{"compound": "MgMnP", "space_group": "P4/nmm, tetragonal", "system": "(100) surface, 7.4 Å film", "method": "HSE", "remark": "doubtful: it includes the strain energy of another functional's geometry", "surface energy [J/m2]": 0.88}
{"compound": "AcGaF₆", "space_group": "R-3m, rhombohedral", "method": "GGA-PBEsol", "lowest optical phonon at the zone centre (negative if imaginary) [cm⁻¹]": -50.95}
{"compound": "NaTaBr₆", "space_group": "C2/m, monoclinic", "method": "SG4", "remark": "doubtful", "hole mass (harmonic mean over directions) [m_e]": 2.323}
{"compound": "LiLuS₂", "space_group": "I4₁/amd, tetragonal", "system": "(001) surface, 8.1 Å film", "method": "HSE", "mean distance to the nearest neighbour [Å]": 2.637, "distance between the film's outermost nuclei [Å]": 5.834, "shortest distance between two atoms [Å]": 2.578}
{"compound": "CdHgZnSe₃", "space_group": "P1, triclinic", "system": "aluminum substituting for mercury (site 2 of 2), 1 in 4", "method": "r²SCAN", "lattice constant a [Å]": 4.223, "lattice constant b [Å]": 6.862, "lattice constant c [Å]": 11.29, "mean distance from the doped site to its 4 nearest neighbours [Å]": 2.444, "change in volume per atom [%]": -0.664}
{"compound": "V₂W", "space_group": "Fd-3m, cubic", "method": "r²SCAN", "lattice constant a [Å]": 6.961}
{"compound": "Mg₂SiO₄", "space_group": "P-3m1, trigonal", "system": "beryllium substituting for silicon, 1 in 6", "method": "GGA-PBEsol", "calculated widest gap near the Fermi level [eV]": 4.496, "calculated gap between filled and empty levels [eV]": 0.000, "observed": "undoped Mg2SiO4 (forsterite, Pnma): band gap 8.7 eV (300 K, normal-incidence specular reflectance)"}
{"compound": "Pt₃Al", "space_group": "Pm-3m, cubic", "system": "palladium substituting for aluminum, 12.5% Pd", "method": "GGA-PBEsol", "density of states within about 0.4 eV of the Fermi level [states/eV per atom]": 0.743}
{"compound": "KRbLi₂Te₂", "space_group": "P4mm, tetragonal", "method": "AK13", "remark": "doubtful", "hole mass (harmonic mean over directions) [m_e]": 1.276}
{"compound": "HgZn₂S₃", "space_group": "P2₁, monoclinic", "method": "GGA-PBEsol", "remark": "doubtful: it relaxed to a cell whose proportions differ from the given one's by over 8%", "formation energy [eV/atom]": -0.60}
{"compound": "InGaAl₃Sb₅", "space_group": "Imm2, orthorhombic", "system": "neutral antimony self-interstitial, 50-atom cell, from the pure elements", "method": "r2SCAN+SOC", "remark": "doubtful: it includes the strain energy of another functional's geometry", "formation energy [eV]": 3.66}
{"compound": "TaO2", "space_group": "I41/a", "method": "r²SCAN", "lattice constant a [Å]": 9.697, "lattice constant c [Å]": 5.949}